{"formula": "HfO4Zr", "sg": "Pc", "case": "Al-for-Zr substitution complexed with a Ta-for-Hf substitution, polar orthorhombic phase, Hf and Zr in alternate (001) planes, charge +1, spin 1/2, about C1 symmetry, nucleus: Zr with 7 O at 2.04 to 2.30 Å, 3.67 Å from the atom with the most spin", "xc": "PBEsol on HSE06 geometries", "remark": "hardly checked against measurements for such a metal; a lower, rearranged state exists; the isotropic part is numerically unsure by about 3 MHz; the isotropic part lacks core polarization", "a_iso(⁹¹Zr) [MHz]": 4.27}
{"formula": "monoclinic O2Zr", "sg": "P21/c", "case": "Hf-for-Zr substitution complexed with a Si-for-Zr substitution, charge -1, spin 1/2, about C1 symmetry, nucleus: Zr with 7 O at 2.03 to 2.31 Å, 2.93 Å from the atom with the most spin", "xc": "PBEsol on HSE06 geometries", "remark": "the isotropic part is numerically unsure by about 3 MHz; the isotropic part lacks core polarization", "a_iso(⁹¹Zr) [MHz]": -6.60}